{"formula": "wurtzite GaN", "sg": "P63mc", "case": "Fe on Ga's site next to interstitial N, charge 0, spin 2, about Cs symmetry, nucleus: Ga with 4 N at 1.92 to 1.93 Å, 3.34 Å from the atom with the most spin, mean of 2 alike", "xc": "PBEsol on HSE06 geometries", "quadrupole coupling eQVzz/h of ⁶⁹Ga [MHz]": 17.6, "net spin on the atom (in its Voronoi cell) [electrons]": 0.013}
{"formula": "beta-Ga2O3", "sg": "C2/m", "case": "Li on Ga's site next to a vacancy of O, charge -1, spin 1/2, on the O site with 3 Ga at a mean 1.91 Å and the Ga site with 6 O at a mean 2.00 Å, about C1 symmetry, nucleus: Ga with 3 O at 1.85 to 1.90 Å, with the most spin", "xc": "PBEsol on HSE06 geometries", "remark": "this charge is never the stable one", "quadrupole coupling eQVzz/h of ⁶⁹Ga [MHz]": -13.8, "net spin on the atom (in its Voronoi cell) [electrons]": 0.459}